Computed values

Q: What does r²SCAN give for a Zn atom (bonded to 5 O; 3.62 Å from the defect) at interstitial H (charge +1; as a hydroxyl; nearest metals Ga at 2.4 Å, Ga at 2.5 Å, In at 2.5 Å, In at 2.6 Å and Zn at 3.3 Å) in a-InGaZnO₄ (remark: not checked against measurements; a learned potential made the glass; without the cell's charged background, about 0.2 eV higher per unit of positive charge; with the core hole its sign may differ)?
A: The initial-state Zn 1s binding-energy shift (relative to its element's mean in the defect-free film) is 0.21 eV and the initial-state Zn 1s binding-energy shift (relative to the same atom without the defect) is 0.24 eV.

Q: What does r²SCAN give for a Zn atom (bonded to 4 O; 3.97 Å from the defect) at interstitial H (charge +1; as a hydroxyl; nearest metals Zn at 2.3 Å, Zn at 2.5 Å, Zn at 2.5 Å, In at 2.6 Å and Ga at 2.7 Å) in amorphous In-Ga-Zn-O (In:Ga:Zn = 1:1:4) (remark: not checked against measurements; a learned potential made the glass; without the cell's charged background, about 0.2 eV higher per unit of positive charge; with the core hole its sign may differ)?
A: The initial-state Zn 1s binding-energy shift (relative to its element's mean in the defect-free film) is -0.04 eV and the initial-state Zn 1s binding-energy shift (relative to the same atom without the defect) is 0.05 eV.

Q: What does r²SCAN give for a Zn atom (bonded to 4 O; 3.48 Å from the defect) at an O vacancy (charge 0; the missing O was bonded to 2 In and 1 Ga; nearest metals Ga at 1.5 Å, In at 1.8 Å, Zn at 3.2 Å, In at 3.3 Å and Zn at 3.4 Å) in amorphous In-Ga-Zn-O (In:Ga:Zn = 5:1:6) (remark: not checked against measurements; a learned potential made the glass; includes a lasting rearrangement of the glass; with the core hole its sign may differ)?
A: The initial-state Zn 1s binding-energy shift (relative to its element's mean in the defect-free film) is 0.17 eV and the initial-state Zn 1s binding-energy shift (relative to the same atom without the defect) is -0.10 eV.